| crystal | space group | method | mean first-shell distance at the Na site [Å] |
|---|---|---|---|
| ordered NaAuSe0.5S2.5 | C2, no. 5 | hybrid DFT (HSE06) | 3.172 |